First-principles data

Al₂As₂TeZn in Cmc2₁ by r2SCAN => V/N 24.7 A^3/atom
Sb₂Se₂Te in R3m by G₀W₀@r2SCAN (with r2SCAN's spin-orbit coupling added) => theoretical direct bandgap Eg,dir (G0W0 with SOC) 0.28 eV, theoretical direct QP gap minus fundamental QP gap (G_0W_0, SOC included) 0.00 eV
Rh by r2SCAN => particle elongation (Gibbs–Wulff construction) 1, Wulff shape flatness 1, weighted surface energy of the Wulff shape 2.44 J/m2, energy of formation for a particle 5 nanometres in size 0.265 eV per atom, Wulff crystal sphericity 0.95
S₂Ta in P6̄2c by vdW-DF-cx => net magnetization 0.00 μ_B/atom
Ce₂ThCmO₈ in P4/mmm by r2SCAN => formation energy -3.65 eV per atom
Ni6B5 in Pnma by r2SCAN => D_calc 7.56 g/cm3, signed distance to the hull of all other phases (positive above) 10 meV/atom, cohesive energy 5.61 eV per atom, total density of states (TDOS) at EF 0.46 per eV per atom
As₂BeSi in Pca2₁ by r2SCAN+rVV10 => D_calc 4.13 g/cm3, signed distance to the hull of all other phases (positive above) 5 meV/atom, cohesive energy 4.00 eV per atom
Sc2WO6 in Pbcn by r2SCAN => modulus of rigidity (G) 77 GPa, Young's modulus E 203 GPa